Simulation summary

1. SrZn2O3 (Cmc21): r2SCAN, quasi-harmonic to first order mean Grüneisen parameter at 300 K by r2SCAN 0.77, thermal pressure coefficient at 300 K by r2SCAN 1.85 MPa/K